Crystal  Symmetry  Method  Remark  Result
Sn<sub>2</sub>PtPdSr  I-4m2, no. 119  r2SCAN  -  PDOS(E<sub>F</sub>) of strontium 4d orbitals per eV per atom of Sr 0.47; PDOS(E<sub>F</sub>) of palladium 4d orbitals per eV per atom of Pd 0.29; PDOS(E<sub>F</sub>) of platinum 5d orbitals per eV per atom of Pt 0.36; PDOS(E<sub>F</sub>) of tin 5s orbitals per eV per atom of Sn 0.060; PDOS(E<sub>F</sub>) of tin 5p orbitals per eV per atom of Sn 0.50
Ag<sub>4</sub>BaTe<sub>3</sub>  P4/mmm, no. 123  r²SCAN+rVV10  -  elastic tensor component C<sub>11</sub> 73.3 GPa; elastic tensor component C<sub>12</sub> 28.3 GPa; elastic tensor component C<sub>13</sub> 41.1 GPa; elastic tensor component C<sub>33</sub> 80.7 GPa; elastic tensor component C<sub>44</sub> 11.0 GPa; elastic tensor component C<sub>66</sub> 9.8 GPa
Ga<sub>2</sub>Nb<sub>3</sub>TiN<sub>2</sub>  P3m1, no. 156  r2SCAN  -  average Bader volume of Ti 9.6 Å³; average Bader volume of Nb 14.1 Å³; average Bader volume of Ga 18.3 Å³; average Bader volume of N 10.3 Å³
Mg<sub>2</sub>EuSi<sub>2</sub>  I4/mmm, no. 139  r2SCAN  -  g(E<sub>F</sub>) 0.41 per eV per atom
In<sub>2</sub>HgTe<sub>3</sub>Se  P1, no. 1  r²SCAN+rVV10  -  average Bader volume of Hg 28.8 Å³; average Bader volume of In 23.7 Å³; average Bader volume of Te 41.2 Å³; average Bader volume of Se 34.9 Å³
C<sub>14</sub>H<sub>13</sub>NO<sub>6</sub>Zn  P-1, no. 2  r²SCAN+rVV10  -  Zn quadrupolar coupling constant C<sub>Q</sub> (absolute value) 9.63 MHz; Zn NQR frequency ν<sub>NQR</sub> (highest line) 2.60 MHz
V2Ni3Ga  Cmmm  r2SCAN  -  volume-normalised absorption cross-section of a small spherical particle in water over 400–700 nm 10 μm²/μm³; volume-normalised absorption cross-section of a small spherical particle in water over 700–1350 nm 4.5 μm²/μm³
Pt<sub>8</sub>Ce<sub>2</sub>P  Amm2, no. 38  r2SCAN  -  5d orbital population per Ce atom (occupied states) 2.0; band center ε_5d − E<sub>F</sub> of occupied Ce states -3.46 eV; 4f orbital population per Ce atom (occupied states) 1.2; band center ε_4f − E<sub>F</sub> of occupied Ce states -0.42 eV; 5d orbital population per Pt atom (occupied states) 8.9; band center ε_5d − E<sub>F</sub> of occupied Pt states -3.60 eV
Au<sub>2</sub>BaBr<sub>8</sub>  I422, no. 97  r²SCAN+rVV10  -  average QTAIM charge of Ba 1.57 e; average QTAIM charge of Au 0.57 e; average QTAIM charge of Br -0.34 e
PtBaS<sub>3</sub>  P6<sub>3</sub>/mmc, no. 194  r2SCAN  -  formation energy relative to the convex hull 63 meV/atom; cohesive energy 4.49 eV/atom; crystallographic density D<sub>x</sub> 5.97 g cm⁻³; DFT+SOC formation energy -1.182 eV/atom
black P  Cmce, no. 64  r²SCAN+rVV10  -  ε<sub>1</sub> at 633 nm 15; imaginary relative permittivity (2nk) at 633 nm 3.1
TiSrAsF  P4/nmm, no. 129  r2SCAN  -  bulk modulus 66.3 GPa
OsOF<sub>3</sub>  Cmcm, no. 63  r²SCAN+rVV10  -  magnetization M 0.00 μB per atom
Al<sub>7</sub>YN<sub>8</sub>  Cm, no. 8  r²SCAN + spin-orbit coupling  -  valence-band spin-splitting energy 12 meV; valence-band spin-splitting coefficient α 0.10 eV Å; spin-orbit-induced spin splitting in the conduction band 0.00 meV
CuPb<sub>2</sub>O<sub>2</sub>IBr  Cm, no. 8  r²SCAN+rVV10  -  valence-band density-of-states effective mass 1.5 m₀; hole effective density of states (Nv) at room temperature 4.8e+19 cm⁻³; spacing between the uppermost valence band and the next one of like spin 0.18 eV
ZnPt<sub>7</sub>Si<sub>2</sub>  I4/mmm, no. 139  r2SCAN  -  volume-normalised absorption cross-section of a small spherical particle in water over 400–700 nm 15 μm²/μm³; volume-normalised absorption cross-section of a small spherical particle in water over 700–1350 nm 3.8 μm²/μm³
C<sub>14</sub>H<sub>20</sub>N<sub>2</sub>O  P-1, no. 2  r²SCAN+rVV10  -  2p orbital population per N atom (occupied states) 3.1; occupied N 2p band centre relative to the VBM -4.74 eV
PtPd<sub>5</sub>Ti<sub>2</sub>  Pbam, no. 55  r2SCAN  -  g(E<sub>F</sub>) 0.29 per eV per atom
ZrI<sub>3</sub>  P6<sub>3</sub>/mcm, no. 193  HSE06  -  computed electronic band gap 0.00 eV
body-centered cubic As  -  r2SCAN  -  lightness in the CIE L*a*b* color space 94; color coordinate a* -1; CIE b* 1; CIELAB chroma C* 1
Ba<sub>2</sub>SiSe<sub>2</sub>S<sub>2</sub>  P2<sub>1</sub>/m, no. 11  r²SCAN+rVV10 shifted to the HSE06 gap  -  index of refraction at 31° to the a-axis for a wavelength of 589 nm 2.35; index of refraction at 589 nm for light polarized 11° from the c-axis 2.36; RI at 589 nm (along b) 2.39
C9H14AgN3O5  P-1  r²SCAN+rVV10  -  formation energy relative to the convex hull 269 meV/atom; cohesive energy 4.51 eV/atom; crystallographic density D<sub>x</sub> 2.03 g cm⁻³
CaSr<sub>2</sub>  Cmcm, no. 63  r2SCAN  -  plasma energy 1.30 eV; rms band velocity at the Fermi level 2.88 ×10⁵ m/s; resistivity–mean free path product (ρλ) 93.7 ×10⁻¹⁶ Ω m²; minimum plasma energy ħω_p 0.96 eV; largest principal plasma frequency 1.68 eV; product of bulk resistivity and mean free path (ρ<sub>0λ</sub>) along the optimal axis 56.1 ×10⁻¹⁶ Ω m²
NdSbTe  P4/nmm, no. 129  r²SCAN+rVV10  -  crystallographic density D<sub>x</sub> 7.34 g cm⁻³
NpNiLa<sub>2</sub>S<sub>5</sub>  Cmc2<sub>1</sub>, no. 36  r2SCAN  -  average Bader volume of La 20.7 Å³; average Bader volume of Ni 12.8 Å³; average Bader volume of Np 20.1 Å³; average Bader volume of S 25.4 Å³
V2Co3Zn  P4/mmm  r2SCAN  -  elastic tensor component C<sub>11</sub> 284 GPa; elastic tensor component C<sub>12</sub> 156 GPa; elastic tensor component C<sub>13</sub> 142 GPa; elastic tensor component C<sub>33</sub> 267 GPa; elastic tensor component C<sub>44</sub> 115 GPa; elastic tensor component C<sub>66</sub> 153 GPa
Al<sub>3</sub>Cu<sub>3</sub>Zr<sub>2</sub>Hf  Amm2, no. 38  r2SCAN  metallic, and in good metals electrons carry most of the heat  bulk modulus divided by modulus of rigidity 1.67; longitudinal sound velocity 5.85 km s⁻¹; transverse acoustic velocity 3.38 km s⁻¹; mean acoustic wave velocity 3.75 km s⁻¹; T<sub>Debye</sub> 440 K; minimal lattice thermal conductivity (k<sub>min</sub>) 1.1 W/(m·K)
CaLa2Se4  Fd-3m  HSE06  -  computed smallest direct band-gap energy E<sub>g</sub>,dir 3.05 eV; computed band gap with SOC 2.98 eV
Cd(HSO4)2  P21/c  r²SCAN+rVV10  -  average QTAIM charge of Cd 1.51 e; average QTAIM charge of H 0.68 e; average QTAIM charge of S 4.08 e; average QTAIM charge of O -1.38 e
V2Ni5Ir2  P-1  r2SCAN  -  lightness in the CIE L*a*b* color space 86; color coordinate a* -1; CIE b* -1; CIELAB chroma C* 1
PdSbO4  P2/c  r2SCAN  -  spacing between the uppermost valence band and the next one of like spin 0.00 eV
Pt<sub>3</sub>PdSc<sub>4</sub>  P4/mmm, no. 123  r2SCAN  -  3d orbital population per Sc atom (occupied states) 1.8; band center ε_3d − E<sub>F</sub> of occupied Sc states -2.95 eV; 4d orbital population per Pd atom (occupied states) 9.3; band center ε_4d − E<sub>F</sub> of occupied Pd states -3.63 eV; 5d orbital population per Pt atom (occupied states) 9.0; band center ε_5d − E<sub>F</sub> of occupied Pt states -3.87 eV